Simulation summary

1. Ir2Nb5V [P-4m2, #115]: r2SCAN (remark: metallic, and in good metals electrons carry most of the heat) bulk modulus divided by modulus of rigidity 2.11, longitudinal acoustic velocity 5.82 km s⁻¹, transverse speed of sound 3.14 km s⁻¹, vm 3.50 km s⁻¹, T_Debye 410 K, minimum lattice thermal conductivity 1.0 W/(m K)
2. AlC2Mn2Ti [P63/mmc, #194]: r2SCAN Fermi-level DOS projected onto Ti 3d orbitals (per eV per Ti atom) 0.62, Fermi-level DOS projected onto Mn 3d orbitals (per eV per Mn atom) 0.73, Fermi-level DOS projected onto Al 3p orbitals (per eV per Al atom) 0.14, Fermi-level DOS projected onto C 2p orbitals (per eV per C atom) 0.087
3. Cu2O10PtRa3Y2 [C2/m, #12]: r2SCAN energy above the convex hull 0.0 meV per atom, E_coh per atom 5.37 eV atom⁻¹, density 8.27 g/cm^3, formation energy E_f calculated with spin–orbit coupling (SOC) -2.346 eV atom⁻¹
4. In2SbTe [P4/mmm, #123]: r2SCAN+rVV10 worst-axis ρ0λ 18.3 ×10⁻¹⁶ Ω m²